{"compound": "fluorite-type cobalt disilicide", "system": "complex of tantalum on the cobalt site and a cobalt vacancy, most stable configuration on the diffusion path", "method": "GGA-PBEsol", "remark": "not checked against measurements", "minimum principal component of the elastic dipole tensor (positive = expansive) [eV]": 7.4, "intermediate eigenvalue of the elastic dipole tensor (positive for lattice expansion) [eV]": 12.0, "highest principal component of the elastic dipole tensor, P_max (positive for expansion of the host) [eV]": 12.2}